Calculated properties

r²SCAN+rVV10 gives Co_3 on hydroxylated monoclinic HfO$_{2}$($\bar{1}$11), terminal OH density 2.3 nm⁻², bridging OH density 2.3 nm⁻² (most stable configuration found, no reaction with the surface) (remark: this method missed its lab check; rests on an intact structure that is metastable against reacting with the surface) an E$_{b}$ = [n E$_{adatom}$/slab − E$_{cluster}$/slab − (n − 1) E$_{slab}$]/n of 0.78 eV, a reaction energy for cluster(N) → cluster(N−1) + isolated adatom, all adsorbed of 1.18 eV and a mean adsorption energy per atom relative to free atoms (positive = exothermic) of 2.89 eV.
DD-r²SCAN predicts that Mg on Zr's site next to Y on Zr's site in monoclinic ZrO2 (P21/c) (in its lowest form at each charge) (remark: the supercell may bias an open shell's anisotropy; not checked against measurements) has a P$_{min}$ (q = 0), lowest principal value of the elastic dipole tensor P$_{ij}$ (P > 0 for expansion) of 2.1 eV, an intermediate eigenvalue of the elastic dipole tensor in charge state 0 (positive for lattice expansion) of 7.0 eV and a largest principal value of the elastic dipole tensor in charge state 0 (positive for lattice expansion) of 13.6 eV.
PBEsol + defect scattering theory predicts that an added Ta atom in Ta$_{2}$Si (ditantalum silicide) (I4/mcm, no. 140) (having replaced one Si by kick-out, that Si pushed off its site) (remark: not checked against measurements; less reliable, as a host atom has left its site; spin-orbit coupling would change it) has a direction-averaged residual resistivity per atomic percent in the dilute limit of 84.0 μΩ cm per at.%.
HISS gives F on the O site (F$_{O}$) in theta-aluminium oxide (C2/m, no. 12) (O site surrounded by 3 Al atoms averaging 1.79 Å away, m$_{tot}$(q = +1) = 0 μB, m$_{tot}$(q = 0) = 1 μB, q = +1 not in its ground-state configuration) (remark: one charge is never the lowest (negative U); such values missed their lab check) a Franck–Condon shift d$_{FC}$ in charge state +1, from the geometry of charge state 0 of 2.93 eV, a Huang–Rhys S of the final charge state +1 after a vertical transition at the geometry of charge state 0 of 60, a ħω_eff, charge state q = +1, along the +1/0 configuration coordinate of 46 meV, a ħω_eff, charge state q = 0, along the +1/0 configuration coordinate of 57 meV and a free-to-bound emission linewidth at 0 K (hole capture in charge state 0) of 0.93 eV.
G0W0 from r²SCAN + r²SCAN relaxation energies predicts that an Ar interstitial (Ar$_{i}$) in ordered In$_{0.5}$Al$_{0.5}$P (P$\bar{4}$m2, no. 115) (remark: the carriers may be the host's own; a lower state may be missing; not converged with the cell's size; not checked against measurements) has a (+2/0) thermodynamic transition level above the valence band edge of 0.56 eV.
r2SCAN predicts that an O atom (bonded to 3 In and 1 Zn; 2.99 Å from the defect) at interstitial H (charge -1; as H on metal; nearest metals In at 1.9 Å, In at 2.0 Å, Zn at 2.3 Å, Zn at 2.8 Å and In at 3.2 Å) in non-crystalline In–Ga–Zn oxide with [In]:[Ga]:[Zn] = 3:1:2 (remark: such values missed their lab check; a learned potential made the glass; usually not the lowest form at this charge) has a C_Q(¹⁷O) of -1.63 MHz and a quadrupole asymmetry parameter η of 0.43.
binary-encounter-Bethe (BEB) theory on G0W0 levels//ωB97X-D3(BJ) gives gaseous BMe2(NC4H8) (name: dimethyl(pyrrolidino)borane) (remark: not checked against measurements) a total electron ionization cross section at 10 eV of 0.145 Å², a total electron ionization cross section at 12 eV of 0.599 Å², a total electron ionization cross section at 15 eV of 2.77 Å², a total electron ionization cross section at 20 eV of 7.69 Å², a total electron ionization cross section at 30 eV of 14.9 Å² and a total electron ionization cross section at 50 eV of 20.7 Å².
optB88-vdW//rev-vdW-DF2 gives Zn(C$_{2}$H$_{5}$)$_{2}$ on Mo(110) with 3.6 preadsorbed C$_{2}$H$_{5}$ per nm² (lateral cell area: 1.12 nm²) (remark: the same calculation in rev-vdW-DF2 missed its lab check on clean surfaces; the layer rearranges into a higher form than its reference, and a lower one may exist; an adsorbed state may be short-lived; it may split as it lands) a change in adsorbate binding energy from the clean surface (positive = weakened, negative = strengthened) of 0.22 eV.
RPBE//rev-vdW-DF2 predicts that the reaction SiHCl3* → SiCl3* + H* on Si-terminated tetragonal WSi2(112) precovered with 8.0 Cl per nm² (1.24 nm² cell) (remark: the surface itself rearranges; the layer rearranges into a lower form than its reference; counts from the reactant's rearranged layer; the top may be too high, as its layer is in a higher form than the reactant's; may include a further rebuilding of the surface; the reactant is unbound in this method, so this means little) has an activation barrier relative to the adsorbed reactant of 4.17 eV.
r²SCAN+rVV10 gives a free-standing (10-10) film of 13 cation layers cut from α (corundum, R-3c) Ga2O3 (indexed on a 5.0 × 5.0 × 13.4 Å cell, bare) (remark: not checked against measurements) a mean cation–O bond length for 2-coordinate O at the surface of 1.82 Å, an average Bader charge on surface O atoms bonded to 2 cations of -1.22 e, a mean cation–O bond length for 3-coordinate O at the surface of 1.96 Å, an average Bader charge on surface O atoms bonded to 3 cations of -1.22 e, a mean cation–O bond length for 4-coordinate O at the surface of 1.96 Å and an average Bader charge on surface O atoms bonded to 4 cations of -1.33 e.
PBEsol gives the B step (close-packed, with a triangular microfacet) on the (111) surface of Ni (Fm-3m) (unreconstructed, one layer high, from the vicinal (775) surface with terraces 13.4 Å wide, mean over the Ni atoms with 9 neighbours within 2.94 Å) a displacement u$_{⊥}$ from the bulk lattice site (normal to the vicinal plane, positive outwards) of -0.03 Å, a mean bond-length relaxation (d − d$_{bulk}$)/d$_{bulk}$ of -0.6 %, an ε$_{d}$ − E$_{F}$ (occupied states only) of -1.82 eV and a site-resolved magnetic moment of 0.68 μ_B.
r2SCAN gives Au on the Ti site (Au$_{Ti}$) in cubic strontium titanium oxide (Pm$\bar{3}$m, no. 221) (remark: this charge state isn't settled) a nearest-neighbor Au-O distance (charge state -1) of 1.99 Å and a distance of the Au atom from the lattice site, charge -1 of 0.02 Å.
PBEsol predicts that Zr migration by the vacancy mechanism in cubic BAs (F-43m) (path: the lowest for long-range travel, on B's site, paired with a vacancy of B, charge -2) (remark: a rival form or path lies close; not checked against measurements) has an activation volume for migration (positive when the barrier increases with pressure) of -1.0 Å^3, a biaxial strain sensitivity of the activation energy for migration, (001) plane, tension positive, signed minimum over orientations of -195 meV/%, a rate of change of the diffusion barrier with equibiaxial tensile strain in the (001) plane, highest value over orientations of 155 meV/%, a lowest (signed) strain coefficient of the migration energy among orientations, under uniaxial tension along [110] of -179 meV/% and a maximum strain derivative of the migration barrier over orientations, uniaxial stress along [110] (tensile strain positive) of 135 meV/%.
r2SCAN gives a defect pair of N on the As site and S on the As site (N$_{As}$–S$_{As}$) in cubic gallium(III) arsenide (charge +1, Cs symmetry, local vibrational mode: the 3rd highest of 3) (remark: the cell may be too small) a harmonic wavenumber shift Δν for ¹⁵N-for-¹⁴N substitution at the defect's nitrogen atom of -13.6 cm^-1.
HSE06 predicts that O_i in a-Ga-Zn-O (Ga:Zn = 1:1) (site stable as a peroxide at charge 0, O coordinated by Ga (1.92 Å) and Ga (1.93 Å), its partner O by Zn (2.04 Å) and Zn (2.13 Å), with E$_{F}$ at the CBM and the chemical potential taken from ½O$_{2}$) (remark: a learned potential made the glass; not checked against measurements, and a related check on crystals missed; a single hole may be bound too weakly; one site in one model; may include the glass's own relaxation; a lower form of another sort isn't counted) has an energy of formation for charge state -1 of 0.22 eV.
RPBE//rev-vdW-DF2 predicts that the reaction HfH(cyclo[CCHCHCHCH])(NH)Cl* → HfH(cyclo[CCHCHCHCH])(NH)* + Cl* on Hf/N-terminated HfN(100) (remark: this method puts whole depositions too far uphill) has a reaction energy relative to isolated adsorbed species, without coadsorbate interactions of -0.48 eV.